| Crystal | System | Method | Remark | Monolayer thickness (from the uncoated surface's top atom to the molecules', not counting H) [Å] |
|---|---|---|---|---|
| pristine (100) facet of Cu | ordered monolayer of the carboxylic acid C11H5F17O2 (R-COOH → RCOO* + ½ H2, R = 1H,1H,2H,2H-perfluorodecyl), Γ = 2.63 molecules nm⁻², 1/cell | rev-vdW-DF2 | this kind of calculation missed its lab check | 11.5 |
| pristine (0001) facet of Ru | ordered monolayer of the carboxylic acid C13H26O2 (R-COOH → RCOO* + ½ H2, R = dodecyl), Γ = 3.97 molecules nm⁻², 1/cell | rev-vdW-DF2 | this kind of calculation missed its lab check | 13.5 |
| pristine (110) facet of Mo | ordered monolayer of the thiol C2H6S (R-SH → RS* + ½ H2, R = ethyl), Γ = 4.09 molecules nm⁻², 2/cell | rev-vdW-DF2 | this kind of calculation missed its lab check | 3.9 |
| bare Co(0001) | ordered monolayer of the thiol C11H24S (R-SH → RS* + ½ H2, R = undecyl), 4.76 molecules per nm², 1 per cell | rev-vdW-DF2 | this kind of calculation missed its lab check | 13.5 |
| pristine m-HfO2(001) | ordered monolayer of the phosphonic acid C18H39O3P (R-PO(OH)2 → RPO3H* + H*, R = octadecyl, H* on a surface anion), Γ = 3.79 molecules nm⁻², 1/cell | rev-vdW-DF2 | this kind of calculation missed its lab check | 17.2 |